Fe2Co2PtNi (space group Amm2), (010) surface, 5.5 Å film by PBEsol -> work function φ 4.89 eV